Q: What does PBEsol give for K2NaHfOF5 in I4mm?
A: The volume is 15.6 Å³/atom.

Task: estimate the MS2 result for Cu1 P1 Pt1 Te2 in Cmc2_1.
Answer: density of states within about 0.2 eV of the Fermi level 0.218 states/eV per atom

Q: What does SevenNet-0 (machine-learned potential) give for W7Rh6 in R-3m?
A: The bulk modulus is 351 GPa.

Task: estimate the PBEsol result for Al1 Ca2 Zn7 in P-4m2 (remark: doubtful: the k-mesh, or the interpolation on it, may be too coarse).
Answer: lattice constant a 4.032 Å and lattice constant c 11.20 Å

Q: What does r2SCAN give for Cl9 Cs4 I3 Pb4 in Pm?
A: The shortest distance from Pb to its first shell of neighbours is 2.714 Å and the longest distance from Pb to its first shell of neighbours is 3.440 Å.

Task: estimate the HSE06 result for Cu3 Zn4 in I4/mmm.
Answer: density of states within about 0.2 eV of the Fermi level 0.197 states/eV per atom

Task: estimate the PBEsol result for Ag1 Au4 in I4/m.
Answer: volume 16.9 Å³/atom

Q: What does PET-MAD-S 1.6 (machine-learned potential) give for Cu1 Li1 P2 Sr2 in Pmm2?
A: The volume is 21.6 Å³/atom.

Task: estimate the PBEsol result for Rh1 Tl8 U2 in P4/mmm.
Answer: formation energy 0.34 eV/atom

Q: What does MACE-MPA-0 (machine-learned potential) give for Ga1 Ni1 Rh1 Zn1 in F-43m (+3.6% biaxial strain in the (110) plane)?
A: The energy relative to the unstrained cell is 23.31 meV/atom and the mean in-plane stress, positive in tension is 7.231 GPa.

Task: estimate the r²SCAN+rVV10 result for F3 Ge1 I1 in Cmc2_1 (at 3 GPa).
Answer: hole mass (harmonic mean over directions) 1.265 m_e

Task: estimate the SCAN result for Ga2 S2 Se1 Te1 Zn1 in P1.
Answer: median energy of the optical transitions 5.414 eV

Q: What does MACE-MPA-0 (machine-learned potential) give for Al3 As3 Ga1 Sb1 in P3m1?
A: The volume is 24.9 Å³/atom.

Q: What does r2SCAN give for La8 P4 S1 Se2 in C2/m (-0.8% uniaxial strain along [010])?
A: The volume is 29.1 Å³/atom.

Task: estimate the r2SCAN result for N2 Ta1 V1 in P-3m1.
Answer: calculated band gap 0.00 eV

Q: What does HSE06 give for Hf2 Pt1 S8 Ta1 in P3m1?
A: The calculated band gap is 0.00 eV.